Calculated properties

* FeCo2Pd (No. 99): PET-OMat-S (machine-learned potential) shear modulus (Hill average) 69.28 GPa, Young's modulus (Hill average) 182.5 GPa, elastic constant C11 275.6 GPa, elastic constant C12 69.53 GPa, elastic constant C13 145.3 GPa, elastic constant C33 227.0 GPa
* ordered HgS0.25Te0.75 (No. 25): Stillinger-Weber (force field) shear modulus (Hill average) 15.08 GPa, Young's modulus (Hill average) 40.91 GPa, Poisson's ratio (Hill average) 0.356, longitudinal speed of sound in a polycrystal 2.889 km/s, transverse speed of sound in a polycrystal 1.366 km/s, elastic Debye temperature 145.3 K
* Ca5SeS3Te (No. 8): PBEsol shear modulus (Hill average) 35.50 GPa, Young's modulus (Hill average) 87.21 GPa, Poisson's ratio (Hill average) 0.228, longitudinal speed of sound in a polycrystal 5.461 km/s, transverse speed of sound in a polycrystal 3.240 km/s
* RuRh3 (No. 139): PET-MAD-S 1.6 (machine-learned potential) shear modulus (Hill average) 158.4 GPa, Young's modulus (Hill average) 393.6 GPa, elastic constant C11 408.6 GPa, elastic constant C12 173.9 GPa, elastic constant C13 178.9 GPa, elastic constant C33 410.9 GPa
* ordered InP0.75Sb0.25 (No. 160): rev-vdW-DF2 shear modulus (Hill average) 23.81 GPa, Young's modulus (Hill average) 62.00 GPa, elastic constant C11 87.80 GPa, elastic constant C12 37.62 GPa, elastic constant C13 30.08 GPa, elastic constant C33 98.19 GPa
* SrCuSi3 (I4mm): MACE-MPA-0 (machine-learned potential) shear modulus (Hill average) 37.21 GPa, Young's modulus (Hill average) 96.78 GPa, elastic constant C11 113.4 GPa, elastic constant C12 55.90 GPa, elastic constant C13 61.50 GPa, elastic constant C33 151.1 GPa
* fluorite CdF2 (Fm-3m): PET-OMAD-S (machine-learned potential) shear modulus (Hill average) 28.43 GPa, Young's modulus (Hill average) 78.27 GPa, elastic constant C11 175.2 GPa, elastic constant C12 71.22 GPa, elastic constant C44 18.52 GPa, highest zone-centre vibration of the computed cell 389.3 cm⁻¹; vs expt.: shear modulus = 33 GPa, C11 = 182.7 GPa (fluorite, single crystal, 300 K, ultrasonic), C12 = 68 GPa (fluorite, single crystal, 300 K, ultrasonic), C44 = 21.7 GPa (fluorite, single crystal, 300 K, ultrasonic)
* HgZn4STe4 (No. 160): PET-MAD-S 1.6 (machine-learned potential) shear modulus (Hill average) 21.44 GPa, Young's modulus (Hill average) 55.99 GPa, elastic constant C11 77.64 GPa, elastic constant C12 31.23 GPa, elastic constant C13 30.37 GPa, elastic constant C33 93.94 GPa
* BaLaAu2As2 (No. 164): PET-OMat-S (machine-learned potential) shear modulus (Hill average) 29.19 GPa, Young's modulus (Hill average) 75.69 GPa, elastic constant C11 113.4 GPa, elastic constant C12 47.18 GPa, elastic constant C13 40.93 GPa, elastic constant C33 82.11 GPa
* MgCdZn2TeS3 (No. 8): SevenNet-0+D3(BJ) (machine-learned potential) shear modulus (Hill average) 15.54 GPa, Young's modulus (Hill average) 42.82 GPa, highest zone-centre vibration of the computed cell 304.9 cm⁻¹, energy of mixing from MgCdZn2S4 and MgCdZn2Te4 in the Cm structure 36.34 meV/atom, Poisson's ratio (Hill average) 0.378, longitudinal speed of sound in a polycrystal 4.274 km/s
* Ag2CdGeS3Se (No. 8): PET-OMat-S+D3(BJ) (machine-learned potential) shear modulus (Hill average) 14.54 GPa, Young's modulus (Hill average) 40.09 GPa, Poisson's ratio (Hill average) 0.378, longitudinal speed of sound in a polycrystal 3.812 km/s, transverse speed of sound in a polycrystal 1.687 km/s, elastic Debye temperature 198.2 K
* Ag2ZnO2 (No. 72): SevenNet-0 (machine-learned potential) shear modulus (Hill average) 10.21 GPa, Young's modulus (Hill average) 27.29 GPa, Poisson's ratio (Hill average) 0.337, longitudinal speed of sound in a polycrystal 2.755 km/s, transverse speed of sound in a polycrystal 1.367 km/s, elastic Debye temperature 171.1 K